{"compound": "KCrS₂", "space_group": "No. 160", "system": "neutral S vacancy (VS) (site 2 of 2), 28-atom supercell, elemental reference states", "method": "PBEsol", "defect formation energy [eV]": 3.52}
{"compound": "SrCuBiS₃", "space_group": "No. 11", "method": "r2SCAN", "lattice constant a [Å]": 8.473, "lattice constant b [Å]": 3.974, "lattice constant c [Å]": 8.667, "density [g/cm³]": 5.322, "mean distance to the nearest neighbour [Å]": 2.634, "β of the conventional cell [°]": 102.7}
{"compound": "NiAg₂Zn₅", "space_group": "No. 139", "system": "(1 0 0) face, film thickness 6.0 Å", "method": "GAM", "theoretical band gap [eV]": 0.00}
{"compound": "ScZr3Cu4", "space_group": "P4/mmm", "system": "(110) surface, 11.3 Å film", "method": "r2SCAN-L", "theoretical band gap [eV]": 0.00}
{"compound": "Fe₄Pd₄Ni₅", "system": "(100)-cut slab, ~9 Å thick, indexed on the ordered crystal's axes", "method": "r2SCAN", "density of states within about 0.2 eV of the Fermi level [states/eV per atom]": 0.594, "spin polarisation near the Fermi level [%]": -63.64, "largest spin moment on one atom [μB]": 3.399}
{"compound": "Sr₂MgPt₂Sn₃", "space_group": "No. 8", "system": "Cd on the Sn site (CdSn) (site 3 of 3), on 1 of 12 sublattice sites", "method": "r2SCAN", "substitution energy [eV]": 0.63}
{"compound": "SrIrSi", "space_group": "P4/nmm", "system": "neutral Sr vacancy, 24-atom cell", "method": "PBEsol", "density of states within about 0.4 eV of the Fermi level [states/eV per atom]": 0.508}
{"compound": "Ag₂Te₂S", "space_group": "No. 12", "system": "(0 1 0) face, film thickness 4.2 Å", "method": "PET-OMAD-S (machine-learned potential)", "surface energy [J/m²]": 0.27}
{"compound": "BaNCOI", "space_group": "Pnma", "system": "(001) surface, 5.9 Å film", "method": "HSE12s", "remark": "doubtful: it includes the strain energy of another functional's geometry", "surface energy [J/m²]": 0.20}
{"compound": "CsTlO₂", "space_group": "No. 166", "method": "HSE06", "theoretical band gap [eV]": 2.14}
{"compound": "HfNbPd", "space_group": "No. 129", "system": "(1 0 0) face, film thickness 5.1 Å", "method": "PBEsol", "work function [eV]": 3.84}
{"compound": "Zn₃STeSe", "space_group": "No. 9", "method": "HSE06", "energy of formation [eV per atom]": -0.78}
{"compound": "LaCuO3", "space_group": "R-3c", "system": "As substituting for Cu, 1 in 8", "method": "PBEsol", "remark": "doubtful", "substitution energy [eV]": -3.15}
{"compound": "BaCd₂", "space_group": "No. 74", "system": "(1 1 0) face, film thickness 8.8 Å", "method": "PBEsol", "work function [eV]": 2.90}
{"compound": "double perovskite Ba2YSbO6", "space_group": "Fm-3m", "system": "In substituting for Y, 1 in 4", "method": "PBEsol", "lattice constant a [Å]": 8.367, "mean distance from the doped site to its 6 nearest neighbours [Å]": 2.163, "change in volume per atom [%]": -1.081}
{"compound": "As₂Se₃", "space_group": "No. 12", "system": "Mn on the As site (MnAs) (6-fold site), on 1 of 12 sublattice sites", "method": "SevenNet-l3i5 (machine-learned potential)", "remark": "doubtful: it includes the strain energy of another functional's geometry", "substitution energy [eV]": -0.75}